{"compound": "Ge1 I2 La1 Lu1", "system": "2D sheet", "method": "PBEsol+D3(BJ)", "remark": "doubtful", "ionization potential [eV]": 4.59}